[r²SCAN+U] TlCeCu2Cl8 (Cmmm): mean Bader basin volume (Tl) = 32.4 Å³, mean Bader basin volume (Ce) = 18.1 Å³, mean Bader basin volume (Cu) = 13.4 Å³, mean Bader basin volume (Cl) = 32.6 Å³
[r²SCAN+rVV10] NpBr6Cl (C2/m, no. 12): mean Bader basin volume (Np) = 18.2 Å³, mean Bader basin volume (Br) = 38.9 Å³, mean Bader basin volume (Cl) = 32.2 Å³
[r2SCAN meta-GGA] Pt3MgSc2 (P4/mmm, no. 123): mean Bader basin volume (Sc) = 9.8 Å³, mean Bader basin volume (Mg) = 5.4 Å³, mean Bader basin volume (Pt) = 25.7 Å³
[r²SCAN+U+rVV10] NaW2O2Cl6 (Imm2): mean Bader basin volume (Na) = 10.0 Å³, mean Bader basin volume (W) = 11.7 Å³, mean Bader basin volume (O) = 13.7 Å³, mean Bader basin volume (Cl) = 28.6 Å³
[r2SCAN meta-GGA] PtPdNb (Cmcm, no. 63): mean Bader basin volume (Nb) = 12.8 Å³, mean Bader basin volume (Pd) = 16.0 Å³, mean Bader basin volume (Pt) = 18.2 Å³
[r2SCAN meta-GGA] PdSiF6 (R-3, no. 148): mean Bader basin volume (Pd) = 14.7 Å³, mean Bader basin volume (Si) = 2.3 Å³, mean Bader basin volume (F) = 12.7 Å³
[r2SCAN meta-GGA] PdCd2O4 (Pbam, no. 55): mean Bader basin volume (Cd) = 14.0 Å³, mean Bader basin volume (Pd) = 11.2 Å³, mean Bader basin volume (O) = 11.3 Å³
[r2SCAN meta-GGA] TiRh5Al4 (P4/mmm): mean Bader basin volume (Ti) = 9.7 Å³, mean Bader basin volume (Rh) = 21.1 Å³, mean Bader basin volume (Al) = 5.0 Å³